Relaxed structures from a DFT study of P on As's site at the As core of the 90° Shockley partial in GaAs (F-43m)

They can include metastable forms and reference structures, such as a clean host or a free molecule. Learned potentials proposed many of the starting structures, and made any amorphous part.

The defect in the dipole's cell (As287Ga288P, charge +2), relaxed in r2SCAN:
576
Lattice="19.6274 -19.6999 0.0151 21.968 19.6999 -0.0305 0 0 16.0337" pbc="T T T"
Ga 22.723 -15.987 0.008
As 22.623 -13.533 0.006
Ga 17.999 -12.707 0.009
As 10.981 -10.257 0.019
As 17.969 -10.247 0.007
As 24.881 -10.23 0.001
Ga 20.288 -9.431 0.006
As 20.323 -6.972 0.006
As 27.208 -6.98 0.002
Ga 22.641 -6.15 0.004
Ga 29.514 -6.186 0.02
Ga 8.6 -6.129 0.015
Ga 15.702 -6.145 0.002
As 8.508 -3.665 0.017
As 15.825 -3.686 0
As 22.761 -3.69 0.002
As 29.582 -3.724 0.013
Ga 3.813 -2.873 0.009
Ga 18.186 -2.871 0.004
Ga 25.082 -2.862 -0.005
As 18.523 -0.425 0.003
Ga 1.11 0.423 0.007
As 35.449 2.826 -0.001
As 21.141 2.874 -0.004
As 14.351 3.002 -0.003
Ga 23.475 3.711 -0.007
Ga 37.758 3.714 -0.017
Ga 16.643 3.755 -0.002
As 30.602 6.101 0.029
As 16.709 6.188 0.007
As 23.583 6.165 -0.004
Ga 19.005 6.994 -0.002
Ga 25.914 6.975 0
Ga 32.938 6.953 -0.004
As 12.133 9.414 -0.009
As 19.024 9.44 0.002
As 25.949 9.437 -0.004
Ga 14.43 10.208 0.028
Ga 21.322 10.265 -0.008
Ga 28.276 10.253 0.008
As 21.282 12.721 -0.012
As 28.249 12.722 -0.008
Ga 16.689 13.464 -0.009
Ga 23.586 13.541 -0.015
As 23.475 16 -0.026
Ga 18.849 16.797 -0.022
As 3.463 -0.417 0.059
Ga 7.895 0.425 0.069
Ga 30.589 3.616 0.083
As 14.404 12.646 0.07
Ga 31.888 -2.949 0.23
Ga 13.899 0.619 0.246
P 32.468 -0.637 0.73
Ga 11.622 0.617 1.334
As 34.667 -0.619 1.71
Ga 12.176 -6.065 1.947
As 12.235 -3.577 1.862
As 28.806 -0.48 1.935
Ga 24.326 0.428 1.931
As 10.965 2.935 1.904
As 16.985 -16.814 2.006
Ga 19.287 -15.979 2.011
As 19.17 -13.529 2.01
As 26.042 -13.5 1.991
Ga 14.47 -12.746 2.013
Ga 21.473 -12.708 2.008
As 14.466 -10.263 2.008
As 21.439 -10.255 2.007
As 28.306 -10.255 1.993
Ga 30.615 -9.504 2.004
Ga 9.817 -9.4 2.028
Ga 16.8 -9.435 2.014
Ga 23.74 -9.429 2.008
As 30.603 -7.079 2.009
As 16.84 -6.966 2.019
As 23.769 -6.978 2.006
As 9.828 -6.907 2.015
Ga 19.177 -6.153 2.013
Ga 26.074 -6.172 2.002
As 5.024 -3.676 2.022
As 19.304 -3.692 2.018
As 26.167 -3.716 1.998
Ga 35.093 -3.036 2.001
Ga 21.642 -2.858 2.004
Ga 28.471 -2.933 2.009
Ga 14.672 -2.824 1.984
As 21.968 -0.409 1.984
Ga 17.485 0.43 2.023
Ga 39.276 0.435 1.964
As 4.236 2.875 1.998
As 17.714 2.879 2.005
As 24.636 2.874 1.986
Ga 34.153 3.573 1.999
Ga 20.024 3.706 2.002
Ga 27.01 3.67 1.994
Ga 6.487 3.764 1.962
Ga 13.212 3.825 1.979
As 27.088 6.138 1.998
As 34.101 6.072 1.991
As 13.268 6.24 2.006
As 20.128 6.159 2.003
Ga 29.437 6.937 2.039
Ga 8.7 7.016 1.951
Ga 15.576 6.988 2.012
Ga 22.438 6.989 2.001
As 15.58 9.422 2.027
As 22.473 9.447 1.999
As 29.463 9.425 2.012
Ga 17.872 10.241 2.008
Ga 24.788 10.268 1.999
As 17.833 12.689 2.006
As 24.762 12.73 1.993
Ga 20.119 13.524 1.994
Ga 27.08 13.56 1.998
As 20.007 15.978 1.981
Ga 22.287 16.815 1.977
As 21.97 19.273 1.976
Ga 32.886 -6.297 2.111
Ga 7.344 -2.81 2.059
As 15.179 -0.404 2.066
Ga 4.635 0.431 2.056
As 31.717 2.75 2.124
As 32.845 -3.865 2.239
As 7.025 -0.354 2.198
Ga 31.078 0.355 2.38
As 11.758 -0.37 3.671
Ga 11.17 -2.77 3.918
As 38.07 -0.429 3.901
Ga 27.661 0.404 3.891
Ga 35.677 0.416 3.867
Ga 9.856 3.813 3.936
As 9.844 6.239 3.949
As 20.439 -16.821 4.014
Ga 22.726 -15.984 4.016
As 15.675 -13.543 4.012
As 22.615 -13.538 4.013
Ga 17.997 -12.716 4.012
Ga 24.905 -12.714 4.009
As 10.982 -10.268 4.024
As 17.971 -10.258 4.012
As 24.864 -10.271 4.01
Ga 27.159 -9.475 4.001
Ga 13.304 -9.395 4.005
Ga 20.289 -9.438 4.011
As 20.328 -6.981 4.011
As 27.158 -7.043 4.007
As 13.324 -6.904 3.985
Ga 29.467 -6.333 4.014
Ga 22.641 -6.152 4.008
Ga 15.68 -6.116 4.02
Ga 8.672 -6.022 4.025
As 29.46 -3.919 4.001
As 36.233 -3.762 4.024
As 22.76 -3.696 4.005
As 15.776 -3.646 4.031
As 8.693 -3.509 4.028
Ga 3.788 -2.885 4.016
Ga 18.158 -2.852 4.018
Ga 25.077 -2.873 3.999
As 3.452 -0.428 4.015
As 25.355 -0.421 3.968
Ga 1.127 0.427 3.991
Ga 20.866 0.427 4.016
As 28.151 2.826 4.019
As 14.29 2.884 3.966
As 21.152 2.875 4.003
As 35.414 2.858 3.987
As 7.573 2.993 3.988
Ga 16.588 3.697 4.005
Ga 23.488 3.705 3.994
Ga 37.754 3.7 3.973
As 16.683 6.147 4.015
As 23.596 6.166 3.999
Ga 32.94 6.937 4.005
Ga 12.137 7.023 4.007
Ga 18.985 6.967 4.007
Ga 25.927 6.985 4
As 12.128 9.448 4.012
As 19.013 9.418 4.007
As 25.97 9.455 3.999
Ga 14.438 10.201 4.038
Ga 21.311 10.252 4.004
Ga 28.301 10.291 4.008
As 21.273 12.708 3.998
As 28.306 12.778 3.997
Ga 16.686 13.486 4.015
Ga 23.575 13.53 3.994
As 23.458 15.986 3.983
Ga 18.849 16.819 3.975
As 18.507 -0.406 4.065
Ga 14.061 0.421 4.06
Ga 30.576 3.592 4.121
As 30.6 6.083 4.066
As 14.419 12.63 4.076
Ga 31.67 -3.044 4.249
Ga 8.05 0.609 4.261
As 31.168 -0.638 4.743
Ga 10.32 0.612 5.351
As 28.865 -0.621 5.751
As 34.779 -0.483 5.921
Ga 39.242 0.423 5.919
As 10.943 2.93 5.916
As 16.959 -16.823 6.011
Ga 19.27 -15.991 6.016
As 19.159 -13.538 6.02
As 26.042 -13.5 6.025
Ga 14.507 -12.704 6.016
Ga 21.465 -12.718 6.019
As 21.43 -10.264 6.018
As 28.308 -10.256 6.006
As 14.485 -10.236 6.006
Ga 30.61 -9.481 6.034
Ga 9.818 -9.405 6.028
Ga 16.815 -9.424 6.014
Ga 23.731 -9.44 6.012
As 30.603 -7.053 6.041
As 16.854 -6.963 6.011
As 23.755 -6.991 6.015
As 9.829 -6.911 6.027
Ga 19.187 -6.151 6.013
Ga 26.061 -6.201 6.013
Ga 12.173 -6.065 6.008
As 26.129 -3.754 6.012
As 5.002 -3.702 6.012
As 19.313 -3.694 6.01
As 12.226 -3.572 6.005
Ga 28.429 -3.023 5.984
Ga 21.651 -2.862 6.01
Ga 35.078 -2.946 6.015
Ga 7.314 -2.833 6.013
As 21.98 -0.415 6.014
Ga 4.482 0.434 6.039
Ga 24.308 0.439 5.992
As 4.232 2.886 6.007
As 17.697 2.87 6.013
As 24.62 2.883 6.006
Ga 13.234 3.73 5.975
Ga 20.018 3.694 6.005
Ga 26.98 3.695 5.997
Ga 34.233 3.686 6.033
Ga 6.497 3.765 6.018
As 34.155 6.149 6.008
As 13.257 6.173 5.996
As 20.124 6.152 6.01
As 27.078 6.156 6.01
Ga 8.706 7.01 5.97
Ga 15.556 6.968 6.02
Ga 22.437 6.978 6.004
Ga 29.424 6.96 6.043
As 15.573 9.408 6.039
As 22.471 9.437 6.005
As 29.458 9.44 6.018
Ga 17.869 10.225 6.011
Ga 24.787 10.255 6.003
As 17.838 12.671 6.007
As 24.754 12.716 5.997
Ga 20.116 13.53 5.999
Ga 27.071 13.538 5.995
As 20.004 15.989 5.984
Ga 22.287 16.824 5.985
As 21.973 19.284 5.957
Ga 32.899 -6.291 6.095
Ga 14.638 -2.794 6.058
As 6.779 -0.413 6.098
Ga 17.333 0.428 6.068
As 31.908 2.818 6.148
As 32.867 -3.859 6.177
As 14.934 -0.342 6.196
Ga 32.551 0.436 6.45
As 10.189 -0.398 7.676
Ga 10.827 -2.796 7.919
As 25.508 -0.42 7.935
Ga 27.908 0.416 7.894
Ga 35.932 0.392 7.877
Ga 9.87 3.781 7.934
As 20.432 -16.823 8.022
Ga 22.722 -15.988 8.025
As 15.679 -13.531 8.025
As 22.621 -13.535 8.023
Ga 17.999 -12.707 8.026
Ga 24.903 -12.674 8.017
As 10.981 -10.258 8.036
As 17.969 -10.248 8.024
As 24.878 -10.233 8.018
Ga 13.313 -9.421 8.014
Ga 20.288 -9.431 8.022
Ga 27.181 -9.434 8.01
As 20.324 -6.972 8.023
As 27.201 -6.988 8.019
As 13.354 -6.946 7.992
Ga 29.505 -6.199 8.038
Ga 8.6 -6.13 8.031
Ga 15.702 -6.145 8.019
Ga 22.642 -6.15 8.02
As 36.228 -3.795 8.002
As 8.508 -3.666 8.033
As 15.826 -3.686 8.016
As 22.764 -3.689 8.018
As 29.561 -3.741 8.03
Ga 3.812 -2.873 8.026
Ga 18.187 -2.871 8.02
Ga 25.085 -2.862 8.011
As 18.524 -0.424 8.018
As 38.229 -0.438 7.96
Ga 1.107 0.422 8.024
Ga 20.852 0.428 8.001
As 35.446 2.826 8.016
As 7.624 2.891 8.001
As 21.143 2.874 8.013
As 28.187 2.855 7.98
As 14.351 3.002 8.014
Ga 23.477 3.71 8.009
Ga 37.756 3.713 8
Ga 16.642 3.756 8.015
As 30.603 6.1 8.045
As 9.838 6.21 7.968
As 16.708 6.19 8.024
As 23.584 6.164 8.013
Ga 12.138 6.986 7.998
Ga 19.005 6.995 8.014
Ga 25.915 6.974 8.016
Ga 32.939 6.953 8.014
As 12.132 9.414 8.008
As 19.023 9.441 8.018
As 25.949 9.436 8.013
Ga 14.43 10.208 8.046
Ga 21.321 10.266 8.009
Ga 28.277 10.25 8.024
As 21.281 12.722 8.004
As 28.25 12.72 8.008
Ga 16.688 13.464 8.007
Ga 23.585 13.542 8.002
As 23.474 16 7.991
Ga 18.849 16.798 7.993
As 3.461 -0.418 8.076
Ga 7.894 0.425 8.086
Ga 30.589 3.615 8.1
As 14.403 12.645 8.088
Ga 31.872 -3.016 8.237
Ga 13.899 0.619 8.263
As 32.429 -0.626 8.739
Ga 11.622 0.618 9.351
As 34.724 -0.62 9.75
As 12.235 -3.577 9.879
Ga 24.327 0.428 9.946
As 10.965 2.936 9.921
As 16.983 -16.815 10.024
Ga 19.286 -15.98 10.028
As 19.169 -13.53 10.027
As 26.042 -13.501 10.008
Ga 14.47 -12.746 10.03
Ga 21.472 -12.708 10.025
As 14.467 -10.263 10.025
As 21.438 -10.255 10.024
As 28.306 -10.255 10.01
Ga 30.615 -9.504 10.021
Ga 9.817 -9.401 10.045
Ga 16.801 -9.435 10.031
Ga 23.74 -9.43 10.025
As 30.605 -7.078 10.027
As 16.841 -6.966 10.036
As 23.768 -6.978 10.024
As 9.829 -6.907 10.032
Ga 19.178 -6.153 10.029
Ga 26.073 -6.173 10.02
Ga 12.176 -6.065 9.964
As 5.023 -3.676 10.039
As 19.305 -3.692 10.035
As 26.165 -3.716 10.017
Ga 35.104 -3.038 10.022
Ga 21.643 -2.858 10.02
Ga 28.47 -2.933 10.033
Ga 14.673 -2.824 10
As 28.795 -0.477 9.968
As 21.969 -0.409 9.999
Ga 17.485 0.43 10.039
Ga 39.274 0.434 9.983
As 4.236 2.875 10.015
As 17.714 2.88 10.021
As 24.637 2.874 10.003
Ga 34.156 3.573 10.022
Ga 20.024 3.706 10.018
Ga 27.012 3.669 10.012
Ga 6.487 3.764 9.979
Ga 13.212 3.825 9.996
As 27.089 6.138 10.015
As 34.102 6.072 10.009
As 13.268 6.241 10.023
As 20.128 6.159 10.019
Ga 8.7 7.016 9.968
Ga 15.576 6.989 10.03
Ga 22.438 6.989 10.017
As 15.579 9.424 10.046
As 22.473 9.447 10.015
As 29.464 9.423 10.03
Ga 17.872 10.242 10.025
Ga 24.788 10.268 10.015
As 17.832 12.689 10.022
As 24.761 12.73 10.009
Ga 20.118 13.524 10.011
Ga 27.08 13.559 10.014
As 20.006 15.979 9.998
Ga 22.287 16.815 9.994
As 21.969 19.273 9.994
Ga 32.89 -6.3 10.135
Ga 7.343 -2.81 10.076
As 15.179 -0.404 10.082
Ga 4.633 0.431 10.073
Ga 29.439 6.934 10.057
As 7.024 -0.354 10.215
As 31.711 2.769 10.155
As 32.852 -3.87 10.262
Ga 31.04 0.395 10.48
As 11.759 -0.37 11.688
Ga 11.17 -2.77 11.935
As 38.072 -0.429 11.926
Ga 27.642 0.406 11.917
Ga 35.681 0.417 11.891
As 20.438 -16.821 12.031
Ga 22.726 -15.985 12.032
As 15.676 -13.543 12.029
As 22.616 -13.538 12.03
Ga 17.997 -12.716 12.029
Ga 24.905 -12.714 12.026
As 10.982 -10.268 12.042
As 17.971 -10.258 12.03
As 24.864 -10.271 12.027
Ga 27.159 -9.474 12.018
Ga 13.304 -9.395 12.022
Ga 20.289 -9.438 12.029
As 20.327 -6.981 12.028
As 27.158 -7.042 12.025
As 13.324 -6.904 12.002
Ga 29.467 -6.331 12.031
Ga 22.64 -6.152 12.026
Ga 15.68 -6.116 12.037
Ga 8.672 -6.022 12.042
As 29.46 -3.917 12.022
As 36.237 -3.769 12.044
As 22.758 -3.697 12.022
As 15.775 -3.646 12.047
As 8.693 -3.509 12.044
Ga 3.788 -2.886 12.032
Ga 18.158 -2.852 12.034
Ga 25.074 -2.875 12.018
As 3.451 -0.428 12.033
As 25.342 -0.422 11.989
Ga 1.125 0.427 12.01
Ga 20.866 0.427 12.032
As 28.149 2.827 12.04
As 14.291 2.884 11.983
As 21.152 2.875 12.019
As 35.415 2.858 12.01
As 7.573 2.993 12.004
Ga 16.589 3.697 12.022
Ga 23.488 3.706 12.01
Ga 37.753 3.7 11.992
Ga 9.856 3.813 11.953
As 16.683 6.147 12.032
As 9.844 6.239 11.966
As 23.595 6.166 12.015
Ga 32.94 6.937 12.024
Ga 12.137 7.024 12.025
Ga 18.985 6.967 12.023
Ga 25.927 6.985 12.016
As 12.128 9.448 12.03
As 19.013 9.418 12.024
As 25.97 9.455 12.015
Ga 21.311 10.252 12.02
Ga 28.301 10.291 12.024
As 21.273 12.708 12.015
As 28.306 12.778 12.013
Ga 16.688 13.482 12.034
Ga 23.575 13.53 12.01
As 23.457 15.987 12.001
Ga 18.851 16.819 11.994
As 18.507 -0.406 12.081
Ga 14.062 0.421 12.076
As 30.598 6.086 12.091
Ga 14.438 10.202 12.059
As 14.419 12.631 12.102
Ga 30.574 3.597 12.156
Ga 31.668 -3.038 12.268
Ga 8.05 0.609 12.277
As 31.153 -0.637 12.809
Ga 10.321 0.612 13.368
As 28.844 -0.621 13.778
As 34.771 -0.487 13.941
Ga 39.241 0.421 13.942
As 10.943 2.93 13.933
As 16.961 -16.824 14.03
Ga 19.271 -15.991 14.033
As 19.159 -13.538 14.037
As 26.043 -13.499 14.042
Ga 14.505 -12.706 14.034
Ga 21.465 -12.718 14.036
As 21.43 -10.264 14.036
As 28.309 -10.254 14.023
As 14.483 -10.238 14.023
Ga 9.817 -9.404 14.045
Ga 16.814 -9.425 14.031
Ga 23.731 -9.44 14.029
As 16.853 -6.964 14.028
As 23.755 -6.992 14.032
As 9.828 -6.911 14.043
Ga 19.186 -6.152 14.03
Ga 26.06 -6.202 14.031
Ga 12.173 -6.065 14.025
As 26.126 -3.756 14.031
As 5.002 -3.702 14.029
As 19.311 -3.694 14.027
As 12.227 -3.572 14.021
Ga 28.425 -3.025 14.008
Ga 21.649 -2.863 14.028
Ga 35.082 -2.947 14.032
Ga 7.314 -2.833 14.03
As 21.973 -0.415 14.032
Ga 24.298 0.441 14.013
As 4.233 2.887 14.023
As 17.697 2.87 14.029
As 24.617 2.884 14.024
Ga 13.234 3.73 13.992
Ga 20.018 3.694 14.022
Ga 26.977 3.697 14.017
Ga 6.498 3.766 14.035
As 34.152 6.145 14.026
As 13.257 6.172 14.013
As 20.124 6.151 14.026
As 27.077 6.158 14.028
Ga 8.706 7.011 13.987
Ga 15.557 6.967 14.037
Ga 22.437 6.978 14.02
As 22.471 9.437 14.022
As 29.457 9.443 14.037
Ga 17.871 10.224 14.029
Ga 24.787 10.255 14.019
As 17.84 12.669 14.026
As 24.754 12.717 14.013
Ga 20.118 13.529 14.016
Ga 27.071 13.538 14.011
As 20.005 15.988 14.003
Ga 22.288 16.824 14.003
As 21.972 19.284 13.977
Ga 30.611 -9.478 14.051
As 30.605 -7.049 14.058
Ga 32.897 -6.277 14.117
Ga 14.638 -2.794 14.074
As 6.78 -0.413 14.114
Ga 4.483 0.435 14.055
Ga 17.333 0.428 14.085
Ga 34.23 3.681 14.054
Ga 29.421 6.965 14.064
As 15.575 9.406 14.057
As 32.864 -3.84 14.205
As 14.934 -0.342 14.213
As 31.911 2.795 14.182
Ga 32.546 0.404 14.544
As 10.189 -0.398 15.692
Ga 10.827 -2.796 15.936
Ga 27.896 0.416 15.91
Ga 35.92 0.391 15.891
As 20.434 -16.822 16.039
As 15.68 -13.53 16.041
Ga 24.904 -12.672 16.034
Ga 13.313 -9.421 16.031
Ga 27.185 -9.428 16.026
As 13.353 -6.946 16.009
As 36.228 -3.795 16.021
As 25.5 -0.42 15.953
As 38.219 -0.439 15.983
Ga 20.85 0.428 16.02
As 7.624 2.891 16.018
As 28.185 2.855 15.998
Ga 9.87 3.781 15.951
As 9.838 6.21 15.985
Ga 12.138 6.986 16.015
